Simulation summary

1. low-density a-InGaZnO4 (ρ = 4.75 g/cm³), In atom (neighbours O at 2.00, 2.06, 2.09 and 2.13 Å; nearest metal In at 3.26 Å; 2.4 Å from the defect) at an O vacancy (charge +2; the missing O was bonded to 3 In and 1 Ga; nearest metals In at 2.4 Å, In at 2.6 Å, Ga at 2.7 Å, In at 3.0 Å and Zn at 3.6 Å): HSE06 on r²SCAN geometries (remark: such values missed their lab check, which had only other elements; a learned potential made the glass; the structure isn't a minimum in HSE06; includes a lasting rearrangement of the glass) ¹¹⁵In quadrupole coupling C_Q (eQV_zz/h) -294 MHz, EFG asymmetry parameter η 0.55
2. H/Si(110) surface, H-covered everywhere but the reaction site, reaction Br* + H* → HBr(g) (recombinative desorption) at two bonded surface atoms (Ge-Br and Ge-H), 1.25 nm² surface cell: r²SCAN+rVV10 (remark: not checked against measurements) reaction energy ΔEr to the isolated products 2.37 eV, ΔE(ads. products), pre-desorption reaction energy 2.02 eV, desorption energy of the gaseous product 0.34 eV
3. Zr-doped ZnO (P63mc, 2.78% of Zn sites substituted, 1.2×10²¹ cm⁻³), periodic charge-neutral doping, pristine r2SCAN lattice constants, SOC not included: TASK on r²SCAN geometries (remark: the same calculation in HSE06 missed its lab check) calculated dopant-induced band-gap change ΔEg between host-derived band edges -0.119 eV
4. gaseous SnH2(AsH3)⁻, doublet, anion of: (arsine)dihydridotin: ωB97X-D3(BJ) Hirshfeld charge q(Sn) -0.43 e, net Hirshfeld charge on each monatomic H ligand of the central Sn -0.19 e, Hirshfeld charge on the arsine ligand -0.18 e, integrated spin density on the Sn atom (Hirshfeld partitioning) 0.75, Hirshfeld spin population on each terminal H atom bonded to the central Sn 0.02, Hirshfeld spin population on the arsine ligand 0.21
5. α-AlF3(01-12) carrying one AlF3 adspecies, reaction AlI* + 2 F* → AlF2I(g) at the added Al atom (originally bonded to 5 F), 1.92 nm² surface cell: r²SCAN+rVV10 (remark: not checked against measurements) desorption energy (E_des) of the etch product 3.33 eV
6. Al_In with added H near the a-Al2O3/a-In3GaZn2O8 interface, depth in a-Al2O3 = 0.1 Å, relative to interface 1: HSE06 (remark: one site in one model; its depth differs with its charge) total spin magnetisation in charge state +3 0.00 μ_B
7. the gas-phase protolysis TaF5 + H2O2 → Ta(OOH)F4 + HF: transition-state theory with Eckart tunneling on PW6B95-D3(BJ)//ωB97X-D3(BJ) (remark: the same calculation in ωB97M-V missed its lab check on rates) log10(k∞/cm³ molecule⁻¹ s⁻¹) at 100 °C -17.0, log10(k∞/cm³ molecule⁻¹ s⁻¹) at 200 °C -16.3, log10(k∞/cm³ molecule⁻¹ s⁻¹) at 300 °C -15.8, log10(k∞/cm³ molecule⁻¹ s⁻¹) at 400 °C -15.4
8. amorphous In-Ga-Zn oxide (In:Ga:Zn = 2:1:1), In atom (bonded to 6 O; 2.99 Å from the defect) at an O vacancy holding two H (charge +2; as one H on metal and a hydroxyl; the missing O was bonded to 1 In, 1 Ga and 2 Zn; nearest metals In at 1.8 Å, Zn at 2.0 Å, Zn at 2.2 Å, Ga at 2.4 Å and Zn at 3.6 Å): LAK on r²SCAN geometries (remark: such values missed their lab check, which had only other elements; a learned potential made the glass) ¹¹⁵In quadrupole coupling C_Q (eQV_zz/h) 143 MHz
9. pseudomorphic V/Fe(100), 1 ML: r²SCAN+rVV10 E_vac − EF 3.66 eV, min. distance, first deposited layer to substrate iron atoms 2.44 Å, net atomic charge from Bader analysis, per first-layer atom 0.50 e, surface-layer spin moment per atom, magnitude, from Hirshfeld analysis 2.54 μ_B, d-band center of the topmost atomic layer (EF = 0) 0.58 eV
10. TiN (100), bare, tetrakis(dimethylamido)hafnium adsorbed on a full inhibitor layer of acetic acid (bound by AcOH → C2H3O2* + ½ H2; 5.6 per nm²), less one molecule per cell,, 1.78 nm² supercell: rev-vdW-DF2//r²SCAN+rVV10 (remark: not checked against measurements; its electronic state is in doubt) energy change on adsorption of the intact molecule (negative if bound) -0.97 eV
11. the Σ51 (117)[1-10] symmetric tilt grain boundary in bcc Mo: RPBE (remark: the same calculation in r2SCAN missed its lab check) grain boundary energy per unit area 1.895 J/m^2
12. Co(tmeda) adsorbed on Al/Co-terminated CoAl(110), tmeda: tetramethylethylenediamine: rev-vdW-DF2 net charge of the adsorbed species by Bader analysis 0.14 e, work function shift on adsorption at 1 adsorbate per 0.91 nm² -2.17 eV, highest adsorbate normal-mode frequency (harmonic approximation) 3020 cm⁻¹
13. H-containing amorphous SiBCN (8 at.% H, simulated as Si28B24N54C8H10), one triplet O2 molecule, at rest in the lowest-energy site of one cell, centered 2.52 Å from the nearest atom of the pristine glass, shortest contact O–H 2.30 Å: r²SCAN+rVV10 (remark: the glass is a bond-switching model; the search can miss sites where the gas takes an electron or reacts) maximum guest harmonic frequency in the frozen-host approximation 1570 cm⁻¹, 2nd highest guest harmonic frequency in the frozen-host approximation 140 cm⁻¹, guest harm. vib. freq. (3rd highest, glass fixed) 120 cm⁻¹, harmonic wavenumber ν̃ of the 4th highest guest mode in a rigid glass matrix 110 cm⁻¹, harmonic wavenumber ν̃ of the 5th highest guest mode in a rigid glass matrix 50 cm⁻¹, harmonic wavenumber ν̃ of the 6th highest guest mode in a rigid glass matrix 50 cm⁻¹
14. reaction CH3CF=CH2(g) + e⁻ → CH3CFCH(g) + H⁺(g) + 2e⁻, parent molecule: 2-fluoropropene: r²SCAN-D4//ωB97X-D3(BJ) thermochemical threshold at 0 K 18.29 eV
15. the reaction WCp2* + H* → W(Cp)* + CpH* on W(110): RPBE//rev-vdW-DF2 (remark: the saddle is only one stage's, and another may be higher; DFT didn't follow the whole path) activation energy relative to the separately adsorbed reactants 1.73 eV
16. the 180° domain wall on (010) in polar orthorhombic (Pca21) ZrO2, with the tetragonal pattern kept and the polar layers in register: r²SCAN+rVV10 Zr mean bond length (domain interior) 2.160 Å, average length of the bonds formed by Zr at the domain boundary 2.240 Å, ⟨d(Zr)⟩, saddle point of wall motion 2.183 Å